Within HSE03, LaAuS2(010) (No. 12) (9.2 Å thick) (remark: doubtful: it includes the strain energy of another functional's geometry) is found to have a surface energy γ of 0.5 J/m².

The (010) surface of Sr2GeO4 (Fddd) (13.0 Å film) was studied in OFR2 (remark: doubtful: it includes the strain energy of another functional's geometry), where its surface energy γ equals 1.1 J/m².